{"formula": "Mo₅Ta₂", "sg": "No. 139", "xc": "HISS", "remark": "without LO-TO splitting", "top zone-centre optical mode [cm^-1]": 299}